When CrNiB3 (010) (No. 63) (Ni termination above B) is calculated with r²SCAN, the average surface stress (fxx + fyy)/2 (positive in tension) is 3.2 N/m.
We ran DD-RSH-CAM on Cr at the Sc position in Li2ScIO6 (No. 146) and found that its (0/3−) charge transition level above the VBM is 5.61 eV and its (0/3−) charge transition level below the CBM is 0.91 eV.
When CrThS3 (001) (No. 62) (S termination above 2 Cr, from the bulk band edges) is calculated with HSE, the E_vac − E_CBM is 2.71 eV.
We ran r2SCAN+rVV10 on C12H12BIN8Pb (010) (No. 2) (I termination above N) and found that its average surface stress (fxx + fyy)/2 (positive in tension) is -0.2 N/m.
When Rb2PtAs2 (010) (No. 63) (Rb termination above 2 As) is calculated with r2SCAN+rVV10 (remark: The ionisation energy lies outside the usual range, so it may be wrong), the average surface stress (fxx + fyy)/2 (positive in tension) is 0.3 N/m.
When a neutral Cu vacancy defect in CuNbO3 (No. 14) (Cu-rich) is calculated with r²SCAN, the defect formation energy is -0.26 eV.
We ran r2SCAN+rVV10 with HSE06 band edges on Se at the Br position in CsNiCl3-type cesium cadmium tribromide and found that its (3+/+) charge transition level above the VBM is 0.37 eV, its (3+/+) charge transition level below the CBM is 3.75 eV, its (+/0) charge transition level above the VBM is 1.31 eV, its (+/0) charge transition level below the CBM is 2.81 eV, its (0/−) charge transition level above the VBM is 1.70 eV and its (0/−) charge transition level below the CBM is 2.42 eV.
We ran r2SCAN with HSE06 band edges on interstitial S in Cd2ZnS3 (No. 44) (in the growth limit that most favours this defect) and found that its E_form at the VBM (q = +2) is 0.88 eV, its E_form at the VBM (q = +1) is 1.07 eV, its E_form at the VBM (q = 0) is 1.55 eV, its E_form at the VBM (q = -1) is 4.53 eV and its E_form at the VBM (q = -2) is 7.23 eV.
We ran HSE on La on Hf's site next to Mg on Hf's site in HfZrO4 (Pc) (an ordered alloy) (remark: the host may rearrange around La_Hf–Mg_Hf(+2); the host may rearrange around La_Hf–Mg_Hf(+1)) and found that its (2+/+) charge transition level above the VBM is 0.40 eV and its (2+/+) charge transition level below the CBM is 5.19 eV.
We ran r2SCAN with HSE06 band edges on a vanadium antisite on the Zn site in BaZn3V2O8(OH)2 (No. 166) (in the growth limit that most favours this defect) (remark: By its imaginary polar vibration the perfect crystal would distort at 0 K, and these numbers are for the undistorted form) and found that its E_form (EF at midgap) is 0.16 eV.
When C14 TaCo2 (10-11) (No. 194) (half a plane of Ta termination above 2 Co and, on the other side, half a plane of Ta termination above TaCo) is calculated with r²SCAN, the surface energy γ̄ (mean of top and bottom surfaces) is 2.91 J/m2 and the average isotropic surface stress (positive = tensile) is 2.1 N/m.
When F at the Se position in rhombohedral dibismuth triselenide (No. 166) (6c lattice site at (0, 0, 0.21) in reduced coordinates) is calculated with r2SCAN+rVV10 with HSE06 band edges (remark: further charges may be stable), the (+/0) charge transition level above the VBM is 0.82 eV and the (+/0) charge transition level below the CBM is 0.00 eV.
When interstitial Nd in matlockite-type neodymium oxide chloride is calculated with HSE (remark: 4f levels left out), the (3+/2+) charge transition level above the VBM is 3.60 eV, the (3+/2+) charge transition level below the CBM is 2.46 eV, the (2+/+) charge transition level above the VBM is 3.80 eV, the (2+/+) charge transition level below the CBM is 2.27 eV, the (+/0) charge transition level above the VBM is 4.81 eV and the (+/0) charge transition level below the CBM is 1.26 eV.
We ran r²SCAN on the (010) surface of Pr(SO4)Cl (P21/c) (ending in O (out of SO2) over Cl, SO (out of SO2), O, O, Pr, Pr, O, O and SO2, from the bulk band edges) (remark: 4f levels left out) and found that its E_vac − E_CBM is 3.54 eV.
When Zr at the Sc position in scandium orthovanadate (No. 63) is calculated with HSE (remark: further charges may be stable), the (+/0) charge transition level above the VBM is 3.70 eV and the (+/0) charge transition level below the CBM is 0.93 eV.
When La on Sr's site in Sr2Sn (Pnma) (site 4c at 0.15 0.25 0.57) is calculated with HSE, the (+/0) charge transition level above the VBM is 0.59 eV and the (+/0) charge transition level below the CBM is 0.00 eV.
We ran HSE on the (110) surface of DyNiBi (F-43m) (ending in DyNiBi over DyNiBi, from the bulk band edges) (remark: 4f levels left out) and found that its E_vac − E_CBM is 3.29 eV.
When Dy at the Mg position in corundum-type Mg4Nb2O9 (Wyckoff 4d, x = 1/3, y = 2/3, z = 0.31) is calculated with HSE (remark: further charges may be stable; 4f levels left out), the (+/0) charge transition level above the VBM is 4.56 eV and the (+/0) charge transition level below the CBM is 0.71 eV.
We ran r2SCAN+rVV10 with HSE06 band edges on interstitial Al in K3Al2As3 (No. 11) (in the growth limit that most favours this defect) and found that its E_form at the VBM (q = +3) is 0.94 eV, its E_form at the VBM (q = +2) is 1.13 eV, its E_form at the VBM (q = +1) is 1.66 eV, its E_form at the VBM (q = 0) is 2.88 eV and its E_form at the VBM (q = -1) is 4.47 eV.
We ran r2SCAN+rVV10 on a neutral Cu vacancy defect in LaCuSb2 (No. 129) (Cu-rich) and found that its unrelaxed formation energy E_f is 0.46 eV and its change in total magnetic moment is 0.0 μB.
When a dilute N solute on O's site in Ti6C2O (P42/mnm) is calculated with r²SCAN, the enthalpy of solution at saturation is 0.01 eV and the solute-induced volume change is 0.7 Å³ per solute atom.
We ran HSE on CaIn2As2 (0001) (No. 166) (In termination above As, from the bulk band edges) and found that its E_vac − E_CBM is 3.68 eV.
When a Te antisite on the Sb site in BiSb3Te6 (No. 8) (at (0.5, 0, 0.5), Wyckoff 2a) is calculated with r2SCAN+rVV10 with HSE06 band edges, the (+/0) charge transition level above the VBM is 0.39 eV, the (+/0) charge transition level below the CBM is 0.12 eV, the (0/−) charge transition level above the VBM is 0.46 eV and the (0/−) charge transition level below the CBM is 0.06 eV.
When a randomly substituted solid solution of Cu2Hg0.25Mn0.75SiSe4 (No. 31) is calculated with r²SCAN, the E_f is -0.47 eV per atom.
When Ba2FeO4 (010) (No. 14) (BaO termination above BaO, from the bulk band edges) is calculated with r2SCAN+U, the E_vac − E_CBM is 2.61 eV.
We ran r²SCAN on the (110) surface of BaNb2O6 (C2221) (ending in NbO2 over BaNbO3) and found that its Nb surface-atom displacement along the outward normal, referenced to the slab center is -0.37 Å.
We ran r2SCAN with HSE06 band edges on Pt at an interstitial site in wurtzite aluminium nitride (No. 186) (remark: further charges may be stable) and found that its (4+/3+) charge transition level above the VBM is 0.55 eV, its (4+/3+) charge transition level below the CBM is 5.05 eV, its (3+/2+) charge transition level above the VBM is 1.36 eV, its (3+/2+) charge transition level below the CBM is 4.24 eV, its (2+/+) charge transition level above the VBM is 1.46 eV and its (2+/+) charge transition level below the CBM is 4.13 eV.
We ran r²SCAN on the (210) surface of cubic RbCdF3 (Pm-3m) (ending in half a plane of RbF over CdF2) and found that its surface formation energy is 0.59 J/m2.
When Ti3Ni4Sb4 (101) (No. 121) (Ni termination above TiSb and Ni) is calculated with r²SCAN, the WF is 4.17 eV.
When B at the Si position in full-Heusler Fe2TiSi (in the growth limit that most favours this defect) is calculated with r2SCAN with HSE06 band edges, the E_form (EF at midgap) is 2.11 eV.
We ran DD-RSH-CAM on interstitial Ta in wolframite indium orthotantalate (No. 13) (remark: further charges may be stable) and found that its (+/0) charge transition level above the VBM is 5.36 eV, its (+/0) charge transition level below the CBM is 1.15 eV, its (0/−) charge transition level above the VBM is 6.26 eV and its (0/−) charge transition level below the CBM is 0.25 eV.
When Nb2CTeSe (P3m1) is calculated with r2SCAN+rVV10, the exfoliation energy (E_exf) is 28.2 meV Å⁻², the E_exf is 55 meV per atom, the density of states D(EF) of the free-standing layer is 0.18 per eV per atom, the energy overlap between the valence and conduction bands of a single layer is 0.26 eV and the vacuum level difference between the two sides of the monolayer is 0.92 eV.